DFT results

Crystal  Symmetry  experimental value  Functional  Mass per unit volume [g cm⁻³]  ΔE vs. competing phases [meV/atom]  E_coh per atom [eV atom⁻¹]
rhombohedral scandium(III) bromide (ScBr3)  R-3  density = 3.93 g/cm³, cohesive energy = 3.68 eV per atom (heats of formation)  r2SCAN+rVV10  3.95  -342  4.12